{"formula": "amorphous In-Ga-Zn oxide (In:Ga:Zn = 1:1:4)", "case": "O atom (bonded to 3 In and 1 Zn; 3.90 Å from the defect) at interstitial H (charge -1; as a hydroxyl; nearest metals Ga at 2.5 Å, Zn at 2.7 Å, In at 2.8 Å, Ga at 3.4 Å and Zn at 3.6 Å)", "xc": "DFT-r2SCAN", "remark": "such values missed their lab check; a learned potential made the glass; metals trap two of the electrons, and in HSE06 such forms are almost never as stable as charge +1; includes a lasting rearrangement of the glass", "NQCC C_Q for ¹⁷O [MHz]": 2.37, "EFG asymmetry parameter η": 0.77}
{"formula": "the gas-phase reaction Hf(MeCp)2(CH3)2 + Si(NH2)4 → Hf(NHSi(NH2)3)(MeCp)2(CH3) + CH4", "case": "second reactant: a molecular model of an amino group; surface modeled: silicon nitride", "xc": "transition-state theory with Eckart tunneling on r2SCAN-D4//ωB97X-D3(BJ)", "remark": "not checked against measurements", "log10 of the bimolecular rate constant in cm³/(molecule·s) at 100 °C (high-pressure limit)": -24.2, "log10 of the bimolecular rate constant in cm³/(molecule·s) at 200 °C (high-pressure limit)": -22.8, "log10 of the bimolecular rate constant in cm³/(molecule·s) at 300 °C (high-pressure limit)": -21.8, "log10 of the bimolecular rate constant in cm³/(molecule·s) at 400 °C (high-pressure limit)": -21.0}
{"formula": "a single Mg adatom on bare α-Al2O3(0001)", "case": "unreacted with the surface", "xc": "r2SCAN+rVV10", "remark": "this method missed its lab check", "E_b = E_slab + E_atom − E_slab+atom [eV]": 1.70}
{"formula": "FSG (SiOF) with 7 at.% F (modeled as Si36F8O68)", "case": "one Ne atom, at the saddle point of the hop through one cell's limiting aperture, a ring window of 7 Si and 7 O atoms, centered 2.04 Å from the closest atom of the undeformed glass, nearest contact Ne–O 2.49 Å", "xc": "r2SCAN+rVV10", "remark": "the glass is a bond-switching model", "Ne Bader charge [e]": -0.02, "displacement of the most displaced atom of the amorphous host [Å]": 0.46, "glass deformation energy E_def [eV]": 0.15}
{"formula": "isolated neutral Mo–Bi atom pair", "case": "lowest state identified, spin-unrestricted SCF", "xc": "scalar-relativistic LDA", "remark": "unlike r2SCAN's", "N_α − N_β at R = 0.5 Å": 3, "N_α − N_β at R = 1.5 Å": 1}
{"formula": "bcc Ta", "case": "tantalum-vacancy-assisted migration of tantalum-site gold, path: the lowest for long-range travel", "xc": "DFT-PBEsol", "remark": "this method missed its lab check", "lowest eigenvalue of the saddle-point elastic dipole tensor relative to the orientation-averaged ground state (positive for lattice expansion) [eV]": -0.4, "ΔP_2 (ΔP_1 ≤ ΔP_2 ≤ ΔP_3), principal values of the saddle-point elastic dipole minus the orientation-averaged ground-state dipole, positive = expansive [eV]": 3.8, "ΔP_max, largest principal elastic dipole of the transition state after subtracting the orientation-averaged ground-state dipole (positive for dilatation of the crystal) [eV]": 3.8}
{"formula": "Li on Ta's site in amorphous TaN", "case": "mean over sites", "xc": "PBEsol on r2SCAN geometries", "remark": "not checked against measurements; a learned potential made the glass; some hops end in hardly any well; sites were chosen for an easy hop of the host's atom", "hopping barrier to a neighbouring vacant Ta site [eV]": 0.16}
{"formula": "TiBr4 adsorbed on bare Si(100), with buckled dimers (p(2×2))", "case": "coverage 0.85 per nm², reacted: split into TiBr3 (on Si) and Br (on Si), 1 Br-Ti bond opened", "xc": "HSE06-D3//r2SCAN+rVV10", "remark": "the same calculation in r2SCAN+rVV10 missed its lab check; other products may be lower", "reactive chemisorption energy, gas-phase reference (negative = exothermic) [eV]": -2.74}
{"formula": "zinc-blende GaAs", "sg": "F-43m", "case": "Cu on Ga's site next to interstitial H, in its lowest form at each charge", "xc": "DFT-r2SCAN", "trap level E_t − E_v (0/1−) [eV]": 0.11, "pressure dependence of the (0/-1) level above E_V, d(E_T − E_V)/dP [meV/GPa]": -3, "d[E_C − ε(0/-1)]/dP [meV/GPa]": 113}
{"formula": "N on O's site in amorphous In-Ga oxide (In:Ga = 1:2)", "case": "at an O site originally bonded to Ga at 1.82 Å, In at 2.10 Å, In at 2.21 Å", "xc": "DD-PBE0", "remark": "a learned potential made the glass; not checked against measurements, and a related check on crystals missed; one site in one model", "trap depth E_c − E_t (1+/1−) [eV]": 1.64, "trap level E_t − E_v (1+/1−) [eV]": 2.20}
{"formula": "gaseous Te(NH2)2", "case": "name: diamidotellurium", "xc": "ωB97X-D3(BJ)", "Te–N distance (center to ligand) [Å]": 1.999, "N–Te–N angle [degrees]": 106}
{"formula": "isolated neutral Sr–Sb atom pair", "case": "lowest potential curve found, separated-atom asymptote set to zero", "xc": "scalar-relativistic LDA", "remark": "not checked against measurements", "potential energy of interaction with the atoms 0.7 Å apart [eV]": 972.6, "potential energy of interaction with the atoms 0.8 Å apart [eV]": 586.5, "potential energy of interaction with the atoms 0.9 Å apart [eV]": 365.4, "potential energy of interaction with the atoms 1 Å apart [eV]": 237.5, "potential energy of interaction with the atoms 1.1 Å apart [eV]": 159.5, "potential energy of interaction with the atoms 1.2 Å apart [eV]": 109.1}
{"formula": "V_O with added F near the a-HfO2/a-In2O3 interface", "case": "1.0 Å deep in a-HfO2, measured from interface 1", "xc": "HISS", "remark": "one site in one model; a lower structure may be missing; not checked against measurements", "binding energy with respect to atomic F (positive = exothermic binding) at E_F = E_V of amorphous In2O3 [eV]": 2.67, "fluorine binding energy (positive when bound, relative to the free atom) for a midgap Fermi level in amorphous In2O3 [eV]": 4.15, "energy required to remove the F atom to a free atom, with the Fermi level at the CBM of amorphous In2O3 [eV]": 5.63}
{"formula": "CH3CCHC(CH3)O(ads) → CH3CCHC(CH2)O(ads) + H(ads) on the Mo(110) surface", "xc": "optB88-vdW//rev-vdW-DF2", "remark": "not checked against measurements", "reaction energy with each species adsorbed separately [eV]": -0.47}
{"formula": "NbC", "sg": "Fm-3m", "case": "H at a vacancy trap on the Nb sublattice, H neighboring 1 C, incl. Nb vacancy formation, μ_H from H2(g), μ_Nb from pure Nb", "xc": "RPBE on rescaled r2SCAN geometries", "remark": "not checked against measurements; the defect's cell may have distorted, which slightly raises its energy", "solution energy without ZPE correction [eV]": 4.55, "E_sol incl. r2SCAN ZPE [eV]": 4.66}
{"formula": "gaseous GeCl2(thf)", "case": "name: dichloro(tetrahydrofuran)germanium", "xc": "B2GP-PLYP-D3(BJ)//ωB97X-D3(BJ)", "remark": "not checked against measurements", "vertical IE [eV]": 9.12, "adiabatic ionisation potential (AIP) [eV]": 8.35, "adiabatic electron affinity (anion is a weakly bound complex of fragments) [eV]": 0.90, "vertical photodetachment energy of the anion (loosely associated fragments) [eV]": 1.87}